DFT results

We ran vdW-DF on Ba_Sr in SrNi₂Si₂N [I4/mmm] (1 out of 5) and found that its density of states N(E) averaged over approximately EF ± 0.4 eV is 0.370 states/eV per atom.
When Bi_Se (next to 3 Ta) in TaMoS₃Se [P3m1] (1 out of 6) is calculated with HISS, the density of states N(E) averaged over approximately EF ± 0.4 eV is 0.255 states/eV per atom.
When Nb5WC2N4 [Imm2] is calculated with rev-vdW-DF2, the density of states N(E) averaged over approximately EF ± 0.4 eV is 0.322 states/eV per atom.
We ran rMS-RPBEl on Ta_Hf in HfFe₄Pt [F-43m] (1 out of 4) and found that its density of states N(E) averaged over approximately EF ± 0.4 eV is 0.801 states/eV per atom, its spin polarization near EF is -27.53 %, its cell spin magnetic moment is 32.86 μB and its maximum site-projected spin moment is 2.151 μB.